Formula & Case & Method & Remark & Reaction barrier measured from the adsorbed reactant [eV] \\
\hline
the reaction AlH3(N(CH3)3)* → AlH2(N(CH3)3)* + H* on Al/Ir-terminated IrAl(110) precovered with 2.9 PF3 per nm² & 1.02 nm² cell & optB88-vdW//rev-vdW-DF2 & the same calculation in rev-vdW-DF2 missed its lab check on clean surfaces' barriers; a bond is so stretched that an adsorbate may be little more than its pieces; it may split as it lands & 0.23 \\